{"formula": "hydroxylated α-cristobalite SiO2(101) with 4.9 single silanols per nm²", "case": "reaction O-Sb(OEt)2* + Se(SiMe3)2 → O-Sb(OEt)(Se(SiMe3))* + SiMe3(OEt) (ligand swap with a co-reactant; following O-H* + Sb(OEt)3 → O-Sb(OEt)2* + EtOH; the grafted Sb is bonded to one O of the surface), surface cell area 1.63 nm²", "xc": "HSE06-D3(BJ)//r2SCAN+rVV10", "remark": "not checked against measurements; includes a rearrangement after desorption", "overall activation energy, largest rise from any state to a later one, with desorption included [eV]": 1.13}